Compound & Space group & Case & Theory & Remark & Result & experiment \\
\hline
orthorhombic OsSnS & Pmn2$_{1}$ & - & DFT-PBEsol & - & energy of formation -0.2 eV/atom & - \\
rock salt ZrN & - & (001) surface, 9.2 Å thick & DFT-PBE & - & mean distance to the nearest neighbour 2.224 Å; distance between the film's outermost nuclei 6.970 Å; shortest distance between two atoms 2.146 Å & - \\
InGaTe2 & R-3m & - & PW91 & - & theoretical band gap 0.0 eV & - \\
WC-type TaC & - & (11$\bar{2}$0) surface, 9.1 Å thick & PET-MAD-S 1.6 (machine-learned potential) & - & surface energy 2.8 J/m2 & TaC (phase not stated): mean surface energy 1.29 J/m² (1373 K) \\
monoclinic HfSn$_{2}$S$_{6}$ & C2/m & isolated sheet, number of layers: 1 & DFT-r2SCAN & - & mean electron mass 0.62 m_e & - \\
rhombohedral CsSnI$_{3}$ & R$\bar{3}$m & - & BLYP+D3 & - & theoretical band gap 0.5 eV & - \\
Ti7CN6 & R-3m & O substituting for N (site 2 of 3), 5.56% O & optB86b-vdW & - & density of states within about 0.4 eV of the Fermi level 0.388 states/eV per atom & - \\
tetragonal Ba$_{3}$SrF$_{4}$Cl$_{4}$ & I4mm & - & DFT-PBE & - & longitudinal speed of sound in a polycrystal 3.898 km/s; transverse speed of sound in a polycrystal 2.037 km/s; elastic Debye temperature 237.5 K & - \\
rock salt YN & Fm$\bar{3}$m & - & HSE06@PBE & - & theoretical band gap 1.3 eV & band gap 1.5 eV \\
trigonal MoWSe$_{3}$Te & P3m1 & Bi-for-Se substitution (site 4 of 6), 1/18 substitution & PET-MAD-S 1.6 (machine-learned potential) & doubtful: it includes the strain energy of another functional's geometry & substitution energy 2.0 eV & - \\
fcc Ti & - & (001) surface, 16.2 Å thick & DFT-r2SCAN & - & work function 4.1 eV & Ti (P63/mmc): work function 4.3 eV (approximate value) \\
orthorhombic HfZrO$_{4}$ & Pmmn & (100) surface, 5.4 Å thick & r2SCAN+D3(BJ) & - & ionization energy 4.9 eV & - \\